Compound; Symmetry; Case; experimental value; Theory; Remark; Result
AuV3O6; P21, No. 4; -; -; r2SCAN+U; -; V/N 13 Å³/atom
MnF4; I41md, No. 109; -; MnF4 (phase not stated): formation enthalpy = -1108 kJ/mol (298 K); r2SCAN+U; -; formation energy -2.4 eV per atom
NaNiF3; Cmcm; -; -; HSE06; -; calculated lowest direct bandgap 6.36 eV
Y2P2Se6; P-1, No. 2; no spin; -; r2SCAN+rVV10; -; "volumetric mass density 4.66 g/cm3; cohesive energy 4.29 eV per atom"
Fe7Si; Pm-3; -; -; r²SCAN; -; "G-modulus 84 GPa; modulus of elasticity in tension 212 GPa"
CaCl2F8; P4/mcc, No. 124; -; -; diffusion Monte Carlo on cohesion (with LDA's fixed nodes); -; cohesive energy E_coh from diffusion quantum Monte Carlo 2.41 eV per atom
full-Heusler ScAu2Al; -; -; -; r²SCAN; -; magnetic moment 0.0 μB/atom
Te2S3; P3221, No. 154; -; -; r2SCAN+rVV10; -; "volumetric mass density 4.17 g/cm3; formation energy with respect to competing phases 39 meV atom⁻¹; cohesive energy 2.81 eV per atom"
LaMg2GaO5; P1, No. 1; -; -; r²SCAN; -; formation energy -2.9 eV per atom
ScVO(PO4); C2/c, No. 15; -; -; r2SCAN+U; not an altermagnet; "current spin polarization P (maximized over direction) 0.00 %; largest altermagnetic splitting between spin-up and spin-down bands 0.00 eV; average AM spin splitting 0.000 eV"
MnCuP; P-62m; -; -; r²SCAN; -; "volumetric mass density 6.14 g/cm3; formation energy with respect to competing phases 23 meV atom⁻¹; total DOS at the Fermi energy 0.11 per eV per atom"
Ti3B2; C2/m, No. 12; -; -; r²SCAN; -; calculated band gap 0.0 eV